Simulation summary

formula	symmetry	system	theory	result
(110) orthorhombic Ag1 Ba1 Se3 Y1 surface	Cmcm, #63	4.0 Å film	DFT-PBEsol	electron affinity 3.58 eV
hexagonal americium(III) chloride (AmCl3)	P63/m, #176	-	hybrid DFT (HSE06)	largest spin moment on one atom 5.785 μB
orthorhombic Cu1 Sr1	Pnma, #62	-	DFT-PBEsol	density of states within about 0.4 eV of the Fermi level 0.553 states/eV per atom
MgPtAgGa	F-43m	(110) surface, 11.1 Å film	DFT (r2SCAN)	mean distance to the nearest neighbour 2.648 Å; distance between the film's outermost nuclei 9.696 Å; shortest distance between two atoms 2.502 Å
S7 Sn4 Te1	-	neutral V_Sn (next to 6 S) in a sheet, 36-atom cell	AM05	theoretical widest gap near the Fermi level 0.737 eV; theoretical gap between filled and empty levels 0.737 eV
V-phase Sc2AlSi2	-	neutral V_Si, 30-atom cell, from the pure elements	DFT (r2SCAN)	formation energy 2.00 eV
Cr	Pm-3n	Lu substituting for Cr (14-fold site), 6.25% Lu	DFT (r2SCAN)	lattice constant a 4.601 Å; mean distance from the doped site to its 14 nearest neighbours 2.759 Å; change in volume per atom 6.223 %
monoclinic C2 Mo5 N6 Ta6 V1	Cm, #8	close pair	HISS	density of states within about 0.4 eV of the Fermi level 0.315 states/eV per atom